DFT results

| crystal | method | shortest nearest-neighbor distance across the interface [angstrom] | interfacial dipole shift [eV] |
|---|---|---|---|
| V₂B₃(010)/lead selenide (100) | r2SCAN+rVV10 | 2.54 | -0.43 |
| titanium nitride (100)/zinc tungstate (010) | r2SCAN+rVV10 | 2.19 | -1.14 |
| P63/mmc Be(0001) on Pm-3m RbHgF3(110) | r2SCAN+rVV10 | 1.50 | 0.26 |
| Fm-3m VN(100) on P4mm PbTiO3(100) | r2SCAN+rVV10 | 2.03 | 0.11 |
| Ta₃Al₂C(110)/magnesium stannide (110) | r2SCAN+rVV10 | 2.73 | -0.01 |
| ruthenium dioxide (101)/bismuth oxyselenide (112) | r2SCAN+rVV10 | 2.33 | 0.80 |
| cobalt monosilicide (100)/germanium(100) | r2SCAN+rVV10 | 2.27 | 0.12 |
| AuZn(100)/boron arsenide (100) | r2SCAN+rVV10 | 2.20 | -1.08 |
| LiPb(101̄1)/arsenic telluride (201) | r2SCAN+rVV10 | 2.64 | -1.35 |
| hexagonal silicon nitride (101̄0)/gold(III) oxide (110) | r2SCAN+rVV10 | 1.30 | -0.21 |
| Pt₃Te₄(0001)/lanthanum copper oxysulfide (001) | r2SCAN+rVV10 | 2.46 | 0.29 |
| Pmmn Cu3Al(001) on I4/mmm Sr4P2O(110) | r2SCAN+rVV10 | 1.89 | 3.13 |
| P42/nmc Nb4O5(100) on R-3 Ba2BiSbO6(11-20) | r2SCAN+rVV10 | 1.81 | 0.97 |
| cobalt monosilicide (110)/dicopper tin trisulfide (010) | r2SCAN+rVV10 | 2.16 | 0.16 |
| Y₃Ge₅(001)/lanthanum yttrium oxide (100) | r2SCAN+rVV10 | 1.89 | 1.53 |
| Ba₃SnO(100)/InGaAs₂(100) [zincblende (110)] | r2SCAN+rVV10 | 3.17 | -1.68 |